Relaxed structures from a DFT study of the reaction AlH3(N(CH3)3)* → AlH2(N(CH3)3)* + H* on Al/Ni-terminated NiAl(110) precovered with 2.1 PF3 per nm²

They can include metastable forms and reference structures, such as a clean host or a free molecule. Learned potentials proposed many of the starting structures, and made any amorphous part.

A slab (Al32F6Ni32P2), relaxed in rev-vdW-DF2 with the first 32 atoms held:
72
Lattice="9.9787 0 0 -3.3262 9.408 0 0 0 25" pbc="T T F"
Ni 0 0 6
Al 2.495 0 6
Ni 4.989 0 6
Al 7.484 0 6
Al -0.832 2.352 6
Ni 1.663 2.352 6
Al 4.158 2.352 6
Ni 6.652 2.352 6
Ni -1.663 4.704 6
Al 0.832 4.704 6
Ni 3.326 4.704 6
Al 5.821 4.704 6
Al -2.495 7.056 6
Ni 0 7.056 6
Al 2.495 7.056 6
Ni 4.989 7.056 6
Al 0.832 1.176 8.037
Ni 3.326 1.176 8.037
Al 5.821 1.176 8.037
Ni 8.316 1.176 8.037
Ni 0 3.528 8.037
Al 2.495 3.528 8.037
Ni 4.989 3.528 8.037
Al 7.484 3.528 8.037
Al -0.832 5.88 8.037
Ni 1.663 5.88 8.037
Al 4.158 5.88 8.037
Ni 6.653 5.88 8.037
Ni -1.663 8.232 8.037
Al 0.832 8.232 8.037
Ni 3.326 8.232 8.037
Al 5.821 8.232 8.037
Al 2.496 0.011 10.043
Al 4.155 2.344 10.045
Ni 1.658 2.366 10.026
Al 0.833 4.715 10.043
Ni 3.33 4.691 10.023
Al 2.492 7.048 10.045
Ni -0.005 7.07 10.027
Ni 1.668 9.395 10.024
Al 7.495 0.009 10.087
Ni 9.967 0.018 10.062
Ni 6.661 2.333 10.059
Al 9.138 2.343 10.088
Al 5.832 4.713 10.087
Ni 8.304 4.721 10.061
Ni 4.998 7.037 10.059
Al 7.474 7.047 10.088
Ni 3.326 1.176 11.984
Ni 4.969 3.494 11.96
Ni 0.026 3.57 11.957
Ni 1.661 5.88 11.984
Ni 3.306 8.198 11.96
Ni -1.638 8.273 11.957
Al 0.872 1.196 12.131
Al 5.777 1.157 12.127
Al 7.487 3.521 12.08
Al -0.793 5.9 12.131
Al 4.113 5.861 12.126
Al 5.824 8.224 12.081
Ni 8.318 1.173 12.243
Al 2.497 3.529 12.186
Ni 6.654 5.876 12.243
Al 0.834 8.233 12.186
P 8.305 1.126 14.327
P 6.634 5.824 14.327
F 6.945 1.314 15.12
F 7.064 4.496 15.086
F 5.28 6.061 15.118
F 5.461 9.226 15.09
F 9.165 2.159 15.159
F 7.531 6.822 15.163
